Computed values

We ran r²SCAN on the Mössbauer signal from 197Au nuclei in orthorhombic In3Au2AgY2Sr (Amm2) and found that its quadrupole splitting (Au) is 2.77 mm/s, its field gradient Vzz (Au) is 26.1 ×10²¹ V/m² and its field gradient's asymmetry (Au) is 0.07.

We ran r2SCAN with HSE06 band edges on the Sr self-interstitial in orthorhombic ordered Sr0.5Ca1.5Ge (Pmc21) (under the most favorable growth conditions for the defect) (remark: further charges may be stable) and found that its formation energy with Fermi level at valence band top (charge +2) is 1.33 eV, its formation energy with Fermi level at valence band top (charge +1) is 2.12 eV and its formation energy with Fermi level at valence band top (charge 0) is 2.93 eV.

We ran r2SCAN + spin-orbit coupling on trigonal ordered Mg0.2Zn0.8Se (P3m1) and found that its undoped carriers of each sign (900 K) is 1.8e+14 per cm³.

We ran r²SCAN on the Mössbauer signal from 197Au nuclei in trigonal AuPtPd (P3m1) and found that its quadrupole splitting (Au) is -0.07 mm/s, its field gradient Vzz (Au) is -0.63 ×10²¹ V/m² and its field gradient's asymmetry (Au) is 0.00.

We ran r²SCAN on α-AgF2 (Pbca) and found that its best other order less best altermagnet is 1.0 meV per magnetic atom.

When tetragonal Zn2PdTi3 (P4mm) is calculated with r²SCAN, the electrons outside the atoms per formula unit is 0.19.

When chalcopyrite CuAlSe2 (I-42d) is calculated with r²SCAN, the powder d is 1.62 pm/V, the largest d with pump and harmonic polarised alike is 2.21 pm/V and the Miller ratio is 0.008 pm/V.

When tetragonal Al2Y5Sb (I4/mcm) is calculated with r²SCAN, the field gradient Vzz (Al) is -1.35 ×10²¹ V/m², the field gradient's asymmetry (Al) is 0.85, the quadrupole coupling size (Al) is 4.80 MHz and the highest NQR line (Al) is 1.30 MHz.

We ran r²SCAN on the Mössbauer signal from 197Au nuclei in monoclinic Al12AuMg16 (Cm) and found that its quadrupole splitting (Au) is -1.38 mm/s, its field gradient Vzz (Au) is -11.5 ×10²¹ V/m² and its field gradient's asymmetry (Au) is 0.90.

We ran r2SCAN with HSE06 band edges on a Mg-for-Sm substitution in tetragonal Ti2Sm2O5S2 (I4/mmm) (remark: further charges may be stable; 4f levels left out) and found that its transition level above valence band (0/-1) is 0.24 eV.

We ran HSE06 + spin-orbit coupling on Ge/GaPSb (Sb fraction 0.4375), strained to GaAs (110) (remark: this method failed a lab check: barrier for electrons) and found that its electron barrier from the first layer into the second is 0.292 eV.

When tetragonal Pd6VY (P4/mmm) is calculated with r2SCAN + spin-orbit coupling, the orbital moments (spins along c, V) is -0.002 μB and the orbital moments (spins along a, V) is 0.006 μB.

When Hf on Ti's site in Hf3TiO8 (P-1) (in the growth that favours it most) is calculated with r2SCAN with HSE06 band edges (remark: further charges may be stable; Its formation energy is below zero at every Fermi level, so either the crystal takes up this defect in bulk, or a competing phase that would limit it isn't listed), the formation energy with Fermi level in mid gap is -0.23 eV.

We ran r²SCAN on a neutral vacant Si site in monoclinic ZnAg2SiO4 (Pc) (Si-rich) and found that its formation energy is 11.4 eV.

When monoclinic HgCa2Cl6 (C2/m) is calculated with r2SCAN+rVV10, the quadrupole coupling size (Hg) is 53.0 MHz and the highest NQR line (Hg) is 26.5 MHz.

We ran r²SCAN on the 197Au Mössbauer spectrum of CuAu2Zn8 (C2/m) and found that its quadrupole splitting (Au) is 1.01 mm/s, its field gradient Vzz (Au) is 9.05 ×10²¹ V/m² and its field gradient's asymmetry (Au) is 0.54.

When orthorhombic AuYCaSi3 (Fmmm) is calculated with r²SCAN, the wavelength (dip in reflectance) is 400 nm and the reflectance (dip in reflectance) is 44 %.

We ran r²SCAN on tetragonal ZnAuZr2 (P4/mmm) and found that its field gradient Vzz (Au) is -17.5 ×10²¹ V/m² and its field gradient's asymmetry (Au) is 0.00.

When V4WFe5 (P4/mmm) is calculated with r2SCAN + spin-orbit coupling, the orbital moments (spins along c, W) is 0.070 μB and the orbital moments (spins along a, W) is 0.076 μB.

We ran r2SCAN+rVV10 on Ag(001) in contact with ZrC(110) (rock salt type) and found that its work of separation is 2.03 J/m², its work of adhesion (at most twice the metal's surface energy) is 2.03 J/m², its contact angle is 56 degrees and its spacing is 1.55 Å.

When tetragonal AuNiTi4 (P4/mmm) is calculated with r2SCAN + spin-orbit coupling, the magnetic anisotropy constant is -0.012 MJ/m³ and the magnetic anisotropy energy is -0.0023 meV per magnetic atom.

We ran r²SCAN on a neutral vacant Ge site in tetragonal Ru2SrGe2 (I4/mmm) (Ge-rich) and found that its unrelaxed formation energy is 4.69 eV.

When CsNa4Cu3Cl12 (Im-3) is calculated with r²SCAN, the Curie Weiss temperature is 4.6 K.

When tetragonal CuZrSiAs (P4/nmm) is calculated with r2SCAN + spin-orbit coupling (remark: The undoped crystal's own electrons and holes change the coefficient by 10 μV/K or more up to 10²¹ per cm³ at 300 K, up to 10²¹ at 600 K and up to 10²¹ at 900 K, and the second set's often at heavier doping and lower temperature too. Those values, of which some even have their sign reversed, hang on the overlap, and on giving electrons and holes the same relaxation time. r2SCAN can close a real gap. HSE06 gives these bands no gap), the undoped Seebeck coefficient (300 K) is -6 μV/K.

We ran r2SCAN with HSE06 band edges on a Cu antisite on the Bi site in triclinic W2CuBiO8 (P-1) (under the most favorable growth conditions for the defect) (remark: further charges may be stable) and found that its formation energy with Fermi level in mid gap is -0.23 eV.

When Ba2AuAl2 (C2/c) is calculated with r²SCAN, the quadrupole coupling size (Au) is 283 MHz and the highest NQR line (Au) is 159 MHz.

When ScHf2Ti3 (P-62m) is calculated with r²SCAN, the electrons outside the atoms per formula unit is 0.20.

We ran r2SCAN+rVV10 shifted to the HSE06 gap on monoclinic FeLaCsS3 (P21/m) and found that its refractive index at 589 nm (at 32° from a) is 1.98, its refractive index at 589 nm (at 45° from b) is 2.21 and its refractive index at 589 nm (another way at 45° from b) is 2.84.

We ran r2SCAN+rVV10 on Ni2IrSe6 (C2/m) and found that its field gradient Vzz (Ir) is 11.2 ×10²¹ V/m² and its field gradient's asymmetry (Ir) is 0.17.

When tetragonal RuAlCa2O6 (P4/mmm) is calculated with r2SCAN + spin-orbit coupling, the orbital moments (spins along c, Ru) is -0.014 μB and the orbital moments (spins along a, Ru) is -0.018 μB.

We ran r²SCAN on the Mössbauer signal from 197Au nuclei in rhombohedral AuNbTaC (R3m) and found that its quadrupole splitting (Au) is -4.09 mm/s, its field gradient Vzz (Au) is -38.6 ×10²¹ V/m² and its field gradient's asymmetry (Au) is 0.00.

We ran r2SCAN with HSE06 band edges on a vacant O site in monoclinic strontium metaniobate (4e (0.25, 0.14, 0.37)) (remark: further charges may be stable) and found that its transition level below conduction band (+2/+1) is 0.32 eV.